First-principles data

r2SCAN meta-GGA run on rutile tantalum(IV) oxide, +1% biaxial strain in the (001) plane finished: a-axis length = 5.024 Å, length of lattice vector c = 2.831 Å, volumetric mass density = 9.899 g/cm³, mean nearest-neighbour distance = 2.017 Å, minimum first-shell distance around O = 2.017 Å, longest O–neighbour distance in the first coordination sphere = 2.088 Å; vs expt.: unstrained TaO2 (rutile, P42/mnm): a = 4.71, c = 3.06 Å; unstrained TaO2 (tetragonal, P42/mnm): density 10 g/cm³ (298 K)
PW91 run on antiperovskite Ca3SbN, -2% uniaxial strain along [110] finished: strain energy Es = 3.612 meV atom⁻¹, σ (uniaxial, tension positive) = -2.461 GPa
DFT (PBEsol) run on alpha-MoB2 [P6/mmm] finished: stiffness matrix element C13 = 246.2 GPa, stiffness matrix element C33 = 412.2 GPa, stiffness matrix element C44 = 161.4 GPa, Poisson's ratio (Voigt–Reuss–Hill average) = 0.274, longitudinal acoustic velocity (polycrystalline average) = 8.529 km s⁻¹, vt (polycrystal) = 4.755 km s⁻¹
DFT (PBE) run on Ti2V2Si3Pd [Pm], -1% uniaxial strain along [001] finished: calculated energy band gap = 0.0 eV